CaBi₃S₆ (space group P2₁/m); r2SCAN+rVV10; theoretical band-gap energy (incl. SOC) 0.00 eV
YbGa₂Se₄ (space group Cccm); r2SCAN+rVV10; Bader volume averaged over Yb sites 17.8 Å^3; Bader volume averaged over Ga sites 13.4 Å^3; Bader volume averaged over Se sites 31.3 Å^3
Ca2ScCrO6 (space group P21/c); r2SCAN+U; saturation magnetization 0.10 T
Ca₂YWO₆ (space group C2/m); r2SCAN+U; electron eff. mass (4° off the (100) normal) 0.89 m₀; me*[010] 1.4 m₀; me* at 4° from c 1.5 m₀
NiTiO₃ (space group P1); r2SCAN+U; formation energy per atom -2.46 eV/atom [experimental value: NiTiO3 (R-3): formation enthalpy -1202.4 kJ/mol (298 K)]
Ni₂GaO₄ (space group Fd3̄m); r2SCAN+U; volume scaling exponent of the magnetic moment 0.58; bulk modulus 203 GPa
SrCe₂PuAs₄ (space group P2/m); r2SCAN+rVV10; saturation magnetization 0.22 T; spin polarization at EF -14 %
TbOs₂Si₂ (space group I4/mmm); r²SCAN; modulus of elasticity in shear 92.8 GPa; Young's modulus (Y) 237 GPa; Poisson's ratio 0.28; D_calc 11.8 g/cm3; bulk modulus 177 GPa; AU 0.15
Zr₃RuCu₂ (space group P3̄m1); r²SCAN; hyperbolic bandwidth 0.00 eV; average interband dielectric loss factor ε″ over the 800–2500 nm band 43
Tl₂NiF₄ (space group I4/mmm); r2SCAN+U; conduction-band effective mass 0.59 m₀
RbV₂PS₁₀ (space group Pc); r2SCAN+rVV10; Bader volume averaged over Rb sites 28.3 Å^3; Bader volume averaged over V sites 8.8 Å^3; Bader volume averaged over P sites 9.5 Å^3; Bader volume averaged over S sites 25.9 Å^3
Ag₃PtRh₃O₈ (space group C2/m); r²SCAN; bulk modulus B 137 GPa